First-principles data

The coherent twin boundary with (111) as the twin plane in CdTe (F-43m) (periodic rotation twins 34 Å apart, stretched equally by 2% along both in-plane directions) was studied in r²SCAN (remark: not checked against measurements; a shift away from the gap comes only from the repetition), where its calculated band gap narrowing equals -0.011 eV, its valence band edge relative to the perfect crystal's equals -0.005 eV and its conduction band edge relative to the perfect crystal's equals 0.007 eV.
The (0001) lamella of four cubic-stacked layers in GaN (P63mc) (for the pair of interfaces, repeat distance 57 Å) was studied in TASK on r2SCAN geometries (remark: not checked against measurements), where its calculated band gap narrowing equals 0.215 eV, its valence band edge relative to the perfect crystal's equals 0.109 eV and its conduction band edge relative to the perfect crystal's equals -0.107 eV.